DFT results

Crystal	Space group	System	Theory	Calculated band-gap energy [eV]
tetragonal Ga5InFe2Zr8	#139	-	r2SCAN+rVV10	0.00
triclinic Pb4H6Cl10Si4	#2	at 1.5 GPa	HISS	2.93
LiTiRhSn	F-43m	-	HSE06	1.69
triclinic scandium tantalate	#1	-	DD-r2SCANH	5.44